Computed values

When Ba2Sr2CaO5 in Cm is calculated with HSEsol+SOC, the cell volume per atom is 17.6 Å³/atom.

When Ga4AlP4As in Imm2 (+0.8% biaxial strain in the (010) plane) is calculated with GGA-PBEsol, the cell volume per atom is 20.9 Å³/atom.

When SiGe3N4O2 in P1 is calculated with GGA-PBEsol, the cell volume per atom is 12.8 Å³/atom.

We ran GGA-PBEsol on L21 TiCo2Al and found that its cell volume per atom is 12.0 Å³/atom.

We ran r²SCAN on Ti3Zn2Ga in P4/mmm and found that its cell volume per atom is 15.3 Å³/atom.

When RuPtP in F-43m is calculated with r2SCAN+SOC, the cell volume per atom is 14.4 Å³/atom.

When PtCd2 in Fm-3m is calculated with r²SCAN, the cell volume per atom is 21.6 Å³/atom.

We ran r²SCAN on CsClF6 in R-3m (+1% uniaxial strain along [11-20]) (remark: doubtful: two programs disagree under PBEsol) and found that its cell volume per atom is 18.0 Å³/atom.